According to PET-OMat-S (machine-learned potential), a neutral palladium-on-aluminum antisite in Hf₂PdAl₃ intermetallic (No. 194) (36-atom host supercell, chemical potentials taken from the elemental phases) has an E_f of -0.6 eV.
According to DFT (PBEsol), the (110) surface of inverse Heusler Mn₂CoSb (6.3 Å slab) (remark: doubtful) has a calculated E_gap of 0.0 eV.
According to DFT (PBEsol), the (010) surface of Sr2Bi2O2Se3 (C2/m) (4.1 Å film) has an E_vac − E_VBM of 5.2 eV.
According to optB86b-vdW, the (001) surface of U₂RhC₂ (uranium rhodium carbide) (No. 139) (18.5 Å slab) (remark: doubtful: it includes the strain energy of another functional's geometry) has a γ_surf of 2.4 J m-2.
At the DFT (r2SCAN) level, HfTiCr₆C₄N₄ (No. 2) shows a ρ_calc of 7.450 g cm⁻³, an avg. NN distance rNN of 2.034 Å, an a of 5.622 Å, a b lattice parameter of 5.625 Å, a unit-cell edge length c of 5.907 Å and a mean nearest-neighbour (NN) distance of hafnium for a coordination number of 6 of 2.172 Å.
At the optB88-vdW level, the (10-10) surface of ordered W₀.₆₂₅Mo₀.₃₇₅ (No. 155) (6.1 Å slab) shows a WF of 4.1 eV.
According to hybrid DFT (HSE06), NaLi7O8 (Imm2) has a mixing energy relative to LiO and NaO in the P42/mnm structure of 16.84 meV atom⁻¹.
At the HISS level, MgNiZn11 (P-1) shows a N(E) within ~0.4 eV of EF of 0.256 states/eV per atom.
According to r²SCAN+D4, a 2D sheet of CaPS₃ (No. 148) (2L) has a cleavage energy Ecl of 0.2 J m-2.
At the hybrid DFT (HSE06) level, SrRhZnIn intermetallic (No. 160) (remark: doubtful: it includes the strain energy of another functional's geometry) shows an E_form of -0.4 eV atom⁻¹.
At the DFT (PBEsol) level, the (100) surface of BaCrO₄ (barium chromium oxide) (No. 63) (7.7 Å slab) shows a γ_surf of 0.2 J m-2.
According to DFT (PBEsol), SrIrZnO₅ (strontium iridium zinc oxide) (No. 15) has a N(E) within ~0.4 eV of EF of 0.605 states/eV per atom, a spin polarization near the Fermi level of -4.80 % and a largest on-site spin moment of 0.548 μ_B.
According to MS-PBEl, a neutral missing oxygen atom (6-fold site) in BaTa₂O₆ (barium tantalum oxide) (No. 123) (36-atom host supercell) (remark: doubtful: the moment doesn't fit the electron count, so bands are partly filled on this k-mesh) has a net spin magnetisation per cell of 1.505 μ_B and a largest on-site spin moment of 0.098 μ_B.
At the BEEF-vdW level, Ni₆Cu₇Al intermetallic (No. 38) shows a N(E) within ~0.4 eV of EF of 0.901 states/eV per atom and a largest on-site spin moment of 0.000 μ_B.
At the DFT (PBEsol) level, Hf4AuZnC2 (P-6m2) shows a lowest optical-branch frequency at the BZ center (negative for an imaginary mode) of 33.39 cm-1.
At the DFT (r2SCAN) level, a lead-on-antimony substitution (site 2 of 4) in a sheet of ordered Sb₂Se₁.₅Te₁.₅ (1/8 substitution) shows a largest on-site spin moment of 0.076 μ_B.